DFT results

formula & symmetry & functional & result \\
\hline
K$_{3}$S$_{3}$Si & C2/m & r2SCAN & net magnetic moment μ 0.00 μ_B/atom \\
CuGaHg$_{2}$Se$_{4}$ & I$\bar{4}$2m & r2SCAN+rVV10 & average volume per atom 25.0 Å³ per atom \\
LiMoO$_{4}$Rb & Cc & r2SCAN & ΔE$_{f}$ -2.31 eV/atom \\
Ba$_{2}$GeO$_{4}$ & Pna2$_{1}$ & HSE06 & computed band gap 5.99 eV \\